When Ba2PdIrO6 (I4/m) is calculated with HSE06, the calculated minimum direct band gap is 1.18 eV.
We ran r2SCAN on hexagonal ordered ScSe0.25S0.75 (#194) and found that its closest Sc–S contact distance is 2.56 Å and its closest Sc–Se contact distance is 2.77 Å.